Simulation summary

cesium neptunate (I4/mmm) by r²SCAN+U -> magnetic moment per atom 0.00 μB per atom
La6Ge2RuS14 (P3) by r2SCAN meta-GGA -> n(Ru 4d) per atom summed over filled states 7.0, Ru 4d-band center vs. VBM (occupied states) -1.45 eV, n(S 3p) per atom summed over filled states 4.6, S 3p-band center vs. VBM (occupied states) -2.95 eV
C14H10CoN8O2 (C2/m) by r²SCAN+rVV10 -> density 1.64 g/cm3
YbCuAl2 (R-3m) by r2SCAN meta-GGA -> intraband plasma frequency 3.62 eV, square root of the mean-square Fermi velocity 3.67 ×10⁵ m/s, ρλ 14.9 ×10⁻¹⁶ Ω m², smallest principal plasma frequency 3.34 eV, largest principal value of ωp 3.75 eV, ρλ product along the best axis 14.3 ×10⁻¹⁶ Ω m²
Bi7Ta3O18 (P1) by r2SCAN meta-GGA -> me* 0.94 mₑ
Cs2SrPbBr6 (P4/mmm) by r²SCAN+rVV10 -> me* in the ab plane 0.20 mₑ, electron effective mass along c 16 mₑ
Ca2Pd5Zn5 (Pmmm) by r2SCAN meta-GGA -> V/N 17.3 Å3/atom
PtAsSe4 (C2/m) by r²SCAN+rVV10 -> ratio of absorption cross-section to particle volume for a small sphere suspended in water at wavelengths of 400 to 700 nm 8.4 μm²/μm³, ratio of absorption cross-section to particle volume for a small sphere suspended in water at wavelengths of 700 to 1350 nm 3.7 μm²/μm³
Ag4CuSe4 (P1) by r²SCAN+rVV10 -> resistivity–mean free path product along the worst axis 239 ×10⁻¹⁶ Ω m²
HfAu5 (C2/m) by r2SCAN meta-GGA -> elastic modulus c44 42.0 GPa, elastic modulus c55 23.6 GPa, elastic modulus c66 66.8 GPa, elastic modulus c15 -1.9 GPa, elastic modulus c25 -11.2 GPa, elastic modulus c35 6.3 GPa
Tl2NpO2F4 (C2/m) by r²SCAN+U -> shortest Np–O bond length 1.79 Å, shortest Np–F bond length 2.19 Å, shortest Tl–F bond length 2.72 Å
Tl2RuBr6 (C2/m) by r²SCAN+rVV10 -> Ru-site μ_spin magnitude (incl. SOC) 1.32 μB
TiMo6 (R-3m) by r2SCAN meta-GGA -> real part of the dielectric function at 633 nm -3.5, optical dielectric constant (imaginary part, 633 nm) 30
Ba3AcS4 (Cmmm) by r²SCAN+rVV10 -> V/N 31.1 Å3/atom
LiAgF4 (C2/m) by r2SCAN meta-GGA -> calculated energy band gap 1.32 eV
CuCrF6 (P-1) by r²SCAN+U -> spontaneous magnetization 0.12 T